Simulation summary

In4NAs3 (space group P3m1), +2% uniaxial strain along [0001]
functional: HSE
calculated bandgap: 0.00 eV

cubic InAuPdZr (space group F-43m), -1% biaxial strain in the (111) plane
functional: r²SCAN-L
calculated bandgap: 0.00 eV

hexagonal La₂O₂S (space group P-3m1)
functional: B3PW91
calculated bandgap: 4.50 eV

orthorhombic In₂Sr₂S₅ (space group Ima2)
functional: HSE
calculated bandgap: 1.38 eV

trigonal ZnMg₅Se₅Te (space group P3)
functional: HSE
calculated bandgap: 3.20 eV

tetragonal SnZnAg₂S₄ (space group P-42c)
functional: r²SCAN
calculated bandgap: 0.78 eV

trigonal NbHf₂Se₃Te₃ (space group P3m1), +1% biaxial strain in the (0001) plane
functional: MS-PBEl
calculated bandgap: 0.00 eV

monoclinic CBr₃F₃Si (space group C2/m)
functional: HSE06+D3
calculated bandgap: 6.04 eV